Computed values

crystal & symmetry & functional & result \\
\hline
Te4SbAs3I4 & Cm & r2SCAN+D3(BJ) & average distance between As and its 6 nearest neighbours 2.966 Å; average distance between Sb and its 6 nearest neighbours 3.038 Å \\
La$_3$SbBiAs & C2/c & r²SCAN & average distance between As and its 6 nearest neighbours 3.172 Å; average distance between Bi and its 6 nearest neighbours 3.290 Å \\
Zr$_6$In$_3$C$_2$As & Cm & r²SCAN & average distance between As and its 6 nearest neighbours 2.558 Å; average distance between C and its 6 nearest neighbours 2.333 Å \\
Ga$_2$AlSbAs$_2$ & C222 & r²SCAN & average distance between As and its 6 nearest neighbours 2.775 Å \\
Y$_6$AsPS$_4$ & C2/m & r²SCAN & average distance between As and its 6 nearest neighbours 2.828 Å; average distance between P and its 6 nearest neighbours 2.777 Å \\
Zr6In3CAs2 & Cm & r²SCAN & average distance between As and its 6 nearest neighbours 2.612 Å; average distance between C and its 6 nearest neighbours 2.333 Å \\
Sc$_4$BiAs$_2$Te & Cmmm & r²SCAN & average distance between As and its 6 nearest neighbours 2.861 Å \\